Calculations on Hg substituting for Ga (next to 1 As and 3 P) in Ga3P2As (space group P63mc) (1 in 24) with PBEsol+D3 (remark: doubtful: the moment doesn't fit the electron count, so bands are partly filled on this k-mesh) yield a net spin moment of the cell of 0.555 μB and a largest spin moment on one atom of 0.089 μB. Calculations on Sb_{Sn} in In2SnTeO8 (space group Cmmm) (on 1 of 4 sublattice sites) with r2SCAN+rVV10 yield a substitution energy of 1.3 eV. Calculations on Br_{O} in α-AgGaO2 (on 1 of 14 sublattice sites) with r²SCAN yield a lattice constant a of 3.023 Å, a lattice constant c of 19.53 Å, a mean distance from the doped site to its 4 nearest neighbours of 2.504 Å and a change in volume per atom of 7.043 %. Calculations on the (11-20) surface of Nb4NiInC2 (space group P-6m2) (4.7 Å film) with HISS yield a computed band gap of 0.0 eV. With r²SCAN, we obtain for the (110) surface plane of VCo4Al5 (space group P4/mmm) (7.9 Å thin film) a computed band gap of 0.0 eV. With PET-OMat-S (machine-learned potential), we obtain for Zr2AuAl2 (space group P4/mbm) (remark: without LO-TO splitting) a highest zone-center phonon frequency of 386 cm⁻¹. With HSE06, we obtain for the (110) surface plane of ordered CdSe0.5Te0.5 (space group I-42d) (4.4 Å thin film) a surface energy of 0.2 J/m². With rev-vdW-DF2, we obtain for the (110) surface of Ti2TaMn (space group P4/mmm) (8.4 Å film) a work function of 4.6 eV. Calculations on ordered Hf0.5Zr0.5NbN2 (space group P3m1) with HISS yield a density of states within about 0.4 eV of the Fermi level of 0.156 states/eV per atom. Calculations on Y6As5Bi (space group C2/m) with PBEsol yield a formation energy of -1.5 eV per atom. With r²SCAN, we obtain for a vanadium atom occupying a sulfur lattice site in monazite-type CaSO4 (on 1 of 4 sublattice sites) a computed widest gap near the Fermi level of 3.259 eV and a computed gap between filled and empty levels of 0.873 eV. Calculations on TlCNS (space group Pbcm) with PBEsol yield a volume of 20 Å³ per atom. With PBEsol, we obtain for a neutral Pd vacancy (next to 4 Mg and 8 Pd) in MgTaPd6 (space group P4/mmm) (32-atom cell, from the pure elements) a formation energy of 1.8 eV. With PBEsol+D3, we obtain for a two-dimensional structure of ordered GaTe0.5Se0.25S0.25 an electron affinity of 3.9 eV. Calculations on the (10-10) surface plane of Sr2MgS3 (space group P-3m1) (7.0 Å thin film) with LDA yield a computed smallest direct gap of 2.300 eV. Calculations on the (110) surface plane of Fe5Pt4Pd (space group P2/m) (4.6 Å thin film) with r²SCAN yield a net magnetic moment of 1.8 μB per atom.